DFT results

Task: estimate the r²SCAN on HSE06 geometries result for the hafnium-zirconium pair (Hf_{Al}–Zr_{Al}) in wurtzite AlN (charge 0, spin 1, about Cs symmetry, nucleus: N with 2 Al at 1.82 Å, 1 Hf at 2.10 Å and 1 Zr at 2.11 Å, 2.11 Å from the atom with the most spin) (remark: the ground state is unsure).
Answer: ¹⁴N quadrupole coupling constant e²qQ/h -0.61 MHz and spin density integrated over the atom's Voronoi cell 0.120 electrons